Computed values

Tl2AsHS4 (space group P1, triclinic) | r²SCAN+rVV10 | electric field gradient Vzz at As 7.58 ×10²¹ V/m² | EFG asymmetry parameter η at the As site 0.16 | unsigned quadrupole coupling constant (QCC) of As 57.0 MHz | max. NQR freq. (As) 28.6 MHz | electric field gradient Vzz at H 1.94 ×10²¹ V/m² | EFG asymmetry parameter η at the H site 0.11
Rb2NpZrO6 (space group Fm-3m, cubic) | r²SCAN+U | electric field gradient Vzz at O 3.37 ×10²¹ V/m² | EFG asymmetry parameter η at the O site 0.00 | unsigned quadrupole coupling constant (QCC) of O 2.09 MHz | max. NQR freq. (O) 0.626 MHz
LuBiO4 (space group P21/c) | r2SCAN meta-GGA | electric field gradient Vzz at Lu -13.5 ×10²¹ V/m² | EFG asymmetry parameter η at the Lu site 0.82 | unsigned quadrupole coupling constant (QCC) of Lu 1141 MHz | max. NQR freq. (Lu) 227 MHz | electric field gradient Vzz at Bi 13.3 ×10²¹ V/m² | EFG asymmetry parameter η at the Bi site 0.38
Ca2Cu4GeSb3 (space group P-4m2, tetragonal) | r2SCAN meta-GGA | electric field gradient Vzz at Ca 0.88 ×10²¹ V/m² | EFG asymmetry parameter η at the Ca site 0.21 | unsigned quadrupole coupling constant (QCC) of Ca 0.870 MHz | max. NQR freq. (Ca) 0.186 MHz | electric field gradient Vzz at Ge -15.2 ×10²¹ V/m² | EFG asymmetry parameter η at the Ge site 0.00
LaSeS (space group P2_1/c, monoclinic) | r2SCAN meta-GGA | electric field gradient Vzz at La -5.83 ×10²¹ V/m² | EFG asymmetry parameter η at the La site 0.64 | unsigned quadrupole coupling constant (QCC) of La 29.1 MHz | max. NQR freq. (La) 5.96 MHz | electric field gradient Vzz at Se 44.0 ×10²¹ V/m² | EFG asymmetry parameter η at the Se site 0.07
K5NpO6 (space group C2/m, monoclinic) | r2SCAN meta-GGA | electric field gradient Vzz at Np -7.12 ×10²¹ V/m² | EFG asymmetry parameter η at the Np site 0.88
C11H11N3O (space group P-1) | r²SCAN+rVV10 | electric field gradient Vzz at O -14.0 ×10²¹ V/m² | EFG asymmetry parameter η at the O site 0.42 | unsigned quadrupole coupling constant (QCC) of O 8.66 MHz | max. NQR freq. (O) 2.52 MHz
Sc2Ni3Rh3 (space group Pmmm, orthorhombic) | r2SCAN meta-GGA | electric field gradient Vzz at Sc 0.45 ×10²¹ V/m² | EFG asymmetry parameter η at the Sc site 0.38 | unsigned quadrupole coupling constant (QCC) of Sc 2.38 MHz | max. NQR freq. (Sc) 0.503 MHz
Nb6CoAs2 (space group P-62m, hexagonal) | r2SCAN meta-GGA | electric field gradient Vzz at Co -2.32 ×10²¹ V/m² | EFG asymmetry parameter η at the Co site 0.00 | unsigned quadrupole coupling constant (QCC) of Co 23.5 MHz | max. NQR freq. (Co) 5.04 MHz | electric field gradient Vzz at As 1.42 ×10²¹ V/m² | EFG asymmetry parameter η at the As site 0.00
Sc5MnCu4 (space group P4/mmm, tetragonal) | r2SCAN meta-GGA | electric field gradient Vzz at Mn -1.32 ×10²¹ V/m² | EFG asymmetry parameter η at the Mn site 0.42 | unsigned quadrupole coupling constant (QCC) of Mn 10.5 MHz | max. NQR freq. (Mn) 3.06 MHz
Ni4Ge3Si (space group P21/m) | r2SCAN meta-GGA | electric field gradient Vzz at Si 2.40 ×10²¹ V/m² | EFG asymmetry parameter η at the Si site 0.93
Fe2AlCl8 (space group C2/m, monoclinic) | r²SCAN+U+rVV10 | electric field gradient Vzz at Fe 6.03 ×10²¹ V/m² | EFG asymmetry parameter η at the Fe site 0.46 | electric field gradient Vzz at Al 1.10 ×10²¹ V/m² | EFG asymmetry parameter η at the Al site 0.16 | unsigned quadrupole coupling constant (QCC) of Al 3.91 MHz | max. NQR freq. (Al) 1.17 MHz
rutile-type copper(II) fluoride (space group P4_2/mnm, tetragonal) | r²SCAN+U | electric field gradient Vzz at Cu 26.5 ×10²¹ V/m² | EFG asymmetry parameter η at the Cu site 0.23 | unsigned quadrupole coupling constant (QCC) of Cu 141 MHz | max. NQR freq. (Cu) 71.0 MHz | electric field gradient Vzz at F -9.57 ×10²¹ V/m² | EFG asymmetry parameter η at the F site 0.94
PaRuIn (space group C2/m) | r2SCAN meta-GGA | electric field gradient Vzz at Ru 26.8 ×10²¹ V/m² | EFG asymmetry parameter η at the Ru site 0.04 | unsigned quadrupole coupling constant (QCC) of Ru 298 MHz | max. NQR freq. (Ru) 89.3 MHz | electric field gradient Vzz at In 9.09 ×10²¹ V/m² | EFG asymmetry parameter η at the In site 0.93
Ca2AgGa4Al3 (space group P-4m2, tetragonal) | r2SCAN meta-GGA | electric field gradient Vzz at Ca 0.96 ×10²¹ V/m² | EFG asymmetry parameter η at the Ca site 0.47 | unsigned quadrupole coupling constant (QCC) of Ca 0.951 MHz | max. NQR freq. (Ca) 0.199 MHz | electric field gradient Vzz at Ag -3.05 ×10²¹ V/m² | EFG asymmetry parameter η at the Ag site 0.00
ZnGa2Al4 (space group P2_1/m, monoclinic) | r2SCAN meta-GGA | electric field gradient Vzz at Zn -2.20 ×10²¹ V/m² | EFG asymmetry parameter η at the Zn site 0.06 | unsigned quadrupole coupling constant (QCC) of Zn 6.50 MHz | max. NQR freq. (Zn) 1.95 MHz
AgSbSO2F6 (space group P21/c) | r2SCAN meta-GGA | electric field gradient Vzz at Ag 1.77 ×10²¹ V/m² | EFG asymmetry parameter η at the Ag site 0.49 | electric field gradient Vzz at Sb -0.83 ×10²¹ V/m² | EFG asymmetry parameter η at the Sb site 0.28 | unsigned quadrupole coupling constant (QCC) of Sb 10.8 MHz | max. NQR freq. (Sb) 3.21 MHz
Ag2V2O7 (space group C2/c) | r2SCAN meta-GGA | electric field gradient Vzz at Ag -5.18 ×10²¹ V/m² | EFG asymmetry parameter η at the Ag site 0.78 | electric field gradient Vzz at V 2.62 ×10²¹ V/m² | EFG asymmetry parameter η at the V site 0.59 | unsigned quadrupole coupling constant (QCC) of V 3.29 MHz | max. NQR freq. (V) 0.679 MHz
Y5BTe4 (space group I4) | r²SCAN+rVV10 | electric field gradient Vzz at B 0.77 ×10²¹ V/m² | EFG asymmetry parameter η at the B site 0.00 | unsigned quadrupole coupling constant (QCC) of B 0.754 MHz | max. NQR freq. (B) 0.377 MHz | electric field gradient Vzz at Te 5.33 ×10²¹ V/m² | EFG asymmetry parameter η at the Te site 0.15
LaZn2Sn2 (space group Cmcm, orthorhombic) | r2SCAN meta-GGA | electric field gradient Vzz at La 2.09 ×10²¹ V/m² | EFG asymmetry parameter η at the La site 0.07 | unsigned quadrupole coupling constant (QCC) of La 10.4 MHz | max. NQR freq. (La) 2.23 MHz
FeNi3Ga2 (space group P-3m1, trigonal) | r2SCAN meta-GGA | electric field gradient Vzz at Fe -0.43 ×10²¹ V/m² | EFG asymmetry parameter η at the Fe site 0.00 | electric field gradient Vzz at Ga 1.33 ×10²¹ V/m² | EFG asymmetry parameter η at the Ga site 0.00 | unsigned quadrupole coupling constant (QCC) of Ga 5.51 MHz | max. NQR freq. (Ga) 2.76 MHz
W3NiIr4 (space group I4/mmm, tetragonal) | r2SCAN meta-GGA | electric field gradient Vzz at Ni 0.32 ×10²¹ V/m² | EFG asymmetry parameter η at the Ni site 0.00 | unsigned quadrupole coupling constant (QCC) of Ni 1.27 MHz | max. NQR freq. (Ni) 0.635 MHz
Mg3Au3Ga2 (space group C2/m, monoclinic) | r2SCAN meta-GGA | electric field gradient Vzz at Ga -6.76 ×10²¹ V/m² | EFG asymmetry parameter η at the Ga site 0.38 | unsigned quadrupole coupling constant (QCC) of Ga 27.9 MHz | max. NQR freq. (Ga) 14.3 MHz
Na3Ag3CuCl8 (space group C2/m, monoclinic) | r²SCAN+U | electric field gradient Vzz at Cu -16.4 ×10²¹ V/m² | EFG asymmetry parameter η at the Cu site 0.01 | unsigned quadrupole coupling constant (QCC) of Cu 87.1 MHz | max. NQR freq. (Cu) 43.6 MHz